Calculated properties

[r2SCAN+SOC] tetragonal Ga2Au2Y [P4/nmm], (100) face, t_film = 4.3 Å (remark: doubtful: the cells may differ in a second way, such as a distortion that only some of them made, so their differences needn't come from the stated change): work function = 4.16 eV
[LDA] monoclinic Ag6Pd2Pt [C2/m], (100) face, t_film = 16.9 Å: work function = 4.64 eV
[vdW-DF-cx] hexagonal ReO3 [P6/mmm], (10-10) face, t_film = 9.3 Å: work function = 6.52 eV; vs expt.: ReO3 (Pm-3m): work function 6.75 eV (polycrystalline thin film)
[HSE06] Y2FeCo3 [P63/mmc], (10-10) surface, 13.2 Å film (remark: doubtful: the cells may be in different spin or electronic states, so their differences needn't come from the stated change): work function = 2.71 eV